Simulation summary

* the gas-phase dissociative ionization e⁻ + InBr3(NHMe2) → InBr2(NHMe2)⁺ + Br + 2 e⁻: ωB97M-V//ωB97X-D3(BJ) (remark: not checked against measurements) thermodynamic threshold (T = 0 K) 10.07 eV
* gas-phase electron-impact dissociative ionization SnHCl3 + e⁻ → H⁺ + SnCl3 + 2e⁻: B2GP-PLYP-D3(BJ)//ωB97X-D3(BJ) (remark: not checked against measurements) thermodynamic threshold (T = 0 K) 16.41 eV
* gas-phase ion-pair formation e⁻ + In(EtCp)Me2 → InMe2⁺ + EtCp⁻ + e⁻: PBE0-D3(BJ)//ωB97X-D3(BJ) (remark: not checked against measurements) thermodynamic threshold (T = 0 K) 6.66 eV
* the gas-phase dissociative ionization e⁻ + Ti(OiPr)4 → Ti(OiPr)3 + OiPr⁺ (rearranged) + 2 e⁻: ωB97M-V//ωB97X-D3(BJ) (remark: not checked against measurements) thermodynamic threshold (T = 0 K) 9.59 eV
* TaHCl3⁻ + Cl dissociation channel of electron attachment to an isolated TaHCl4 molecule: PBE0-D3(BJ)//ωB97X-D3(BJ) (remark: not checked against measurements) thermodynamic threshold (T = 0 K) 2.36 eV
* gas-phase dissociative ionization e⁻ + Ag(PMe3) → Ag + PMe3⁺ + 2 e⁻: B2GP-PLYP-D3(BJ)//ωB97X-D3(BJ) (remark: not checked against measurements) thermodynamic threshold (T = 0 K) 8.23 eV
* dissociative electron attachment to gas-phase IrF2(OH) producing IrF2⁻ and OH: ωB97M-V//ωB97X-D3(BJ) (remark: not checked against measurements) thermodynamic threshold (T = 0 K) -0.06 eV
* gas-phase dissociative ionization e⁻ + WCp(NO) → WCp⁺ + NO + 2 e⁻: r2SCAN-D4//ωB97X-D3(BJ) (remark: not checked against measurements; a ground state's spin is unsure) thermodynamic threshold (T = 0 K) 10.50 eV
* gas-phase dissociative ionization e⁻ + BCl(OtBu) → BCl⁺ + OtBu + 2 e⁻: CCSD(T)//ωB97X-D3(BJ) (remark: not checked against measurements) thermodynamic threshold (T = 0 K) 14.12 eV
* gas-phase dissociative electron attachment e⁻ + AsMe → As + CH3⁻: r2SCAN-D4//ωB97X-D3(BJ) (remark: not checked against measurements) thermodynamic threshold (T = 0 K) 2.46 eV
* gas-phase ion-pair formation e⁻ + MePO3H2 → CH3PO2OH⁺ (rearranged) + H⁻ + e⁻, parent molecule: methylphosphonic acid: ωB97M-V//ωB97X-D3(BJ) (remark: not checked against measurements) thermodynamic threshold (T = 0 K) 11.81 eV
* GaFBr⁻ + F dissociation channel of electron attachment to an isolated GaF2Br molecule: ωB97M-V//ωB97X-D3(BJ) (remark: not checked against measurements) thermodynamic threshold (T = 0 K) 2.00 eV
* the gas-phase dissociative ionization e⁻ + BMe2 → BMe⁺ + CH3 + 2 e⁻: PBE0-D3(BJ)//ωB97X-D3(BJ) (remark: not checked against measurements) thermodynamic threshold (T = 0 K) 11.98 eV
* ionizing electron–molecule collision e + Te(OH) → OH + Te⁺ + 2e in the gas phase: r2SCAN-D4//ωB97X-D3(BJ) (remark: not checked against measurements) thermodynamic threshold (T = 0 K) 11.63 eV
* ion-pair production in the gas phase (e + InBrI → InI⁺ + Br⁻ + e): CCSD(T)//ωB97X-D3(BJ) (remark: not checked against measurements) thermodynamic threshold (T = 0 K) 6.98 eV
* gas-phase dissociative ionization e⁻ + SnH2Ph → SnHPh⁺ + H + 2 e⁻: CCSD(T)//ωB97X-D3(BJ) (remark: not checked against measurements) thermodynamic threshold (T = 0 K) 9.83 eV